- wurtzite GaSb (P6₃mc): PBE+D3 (remark: doubtful: the pseudopotential, basis or grid may have caused an error) lowest optical phonon frequency at Γ (imaginary shown as negative) 78.55 cm⁻¹
- TiSi (Cmmm), (010) in-plane biaxial strain of +1%, no out-of-plane cell relaxation: GGA-PBEsol lowest optical phonon frequency at Γ (imaginary shown as negative) 142.7 cm⁻¹
- HfSiO₄ (C2/m): SevenNet-0 (machine-learned potential) lowest optical phonon frequency at Γ (imaginary shown as negative) -238.6 cm⁻¹
- InGa2As2Sb (I-4m2), +1.2% shear strain between [110] and [001]: PET-OMat-S (machine-learned potential) lowest optical phonon frequency at Γ (imaginary shown as negative) 54.03 cm⁻¹
- PbAsO3 (Fm-3m), at 4 GPa: MACE-MPA-0 (machine-learned potential) lowest optical phonon frequency at Γ (imaginary shown as negative) -142.2 cm⁻¹
- LaLuH₆ (R3̄m): PET-OMat-S (machine-learned potential) lowest optical phonon frequency at Γ (imaginary shown as negative) 22.85 cm⁻¹
- cubic SrTiO₃, under uniaxial strain of -0.8% in the [111] direction: rigid-ion Morse (force field) lowest optical phonon frequency at Γ (imaginary shown as negative) 168.8 cm⁻¹
- Ge3Zr2HfO9 (P-3m1): MACE-MPA-0 (machine-learned potential) lowest optical phonon frequency at Γ (imaginary shown as negative) -206.9 cm⁻¹
- WTa2 (P-3m1): DFT-LDA lowest optical phonon frequency at Γ (imaginary shown as negative) 125.8 cm⁻¹
- SbI₃, 2D slab, in-plane ε_xx = ε_yy = -0.8%: r²SCAN lowest optical phonon frequency at Γ (imaginary shown as negative) 30.75 cm⁻¹
- LiAgF₂ (P4/mmm): SevenNet-0 (machine-learned potential) lowest optical phonon frequency at Γ (imaginary shown as negative) -198.3 cm⁻¹
- Cu₂AlGaO₄ (P3̄m1): SevenNet-l3i5 (machine-learned potential) lowest optical phonon frequency at Γ (imaginary shown as negative) 61.00 cm⁻¹
- PbPtS₄ (P3̄m1), at the lattice parameters of SnPtS₄: PBE+D3(BJ) lowest optical phonon frequency at Γ (imaginary shown as negative) 28.88 cm⁻¹
- FeNi₂Cu (R3m): EAM (force field) lowest optical phonon frequency at Γ (imaginary shown as negative) 82.95 cm⁻¹
- Au (R3̄m): EAM (force field) lowest optical phonon frequency at Γ (imaginary shown as negative) 40.98 cm⁻¹
- NaLiHfMoO6 (R3): PET-MAD-S 1.6+D3(BJ) (machine-learned potential) lowest optical phonon frequency at Γ (imaginary shown as negative) 127.4 cm⁻¹